1. S diffusion along the Σ5 (001) twist grain boundary in fcc Cu: PBEsol (remark: the same calculation in r2SCAN missed its lab check) E$_m$ of the S–vacancy complex on Cu sites, ∥ [$\bar{1}$30] 0.48 eV